DFT results

When Eu$_3$Pd$_2$ (R-3, No. 148) is calculated with r²SCAN, the heat of formation is -0.63 eV per atom.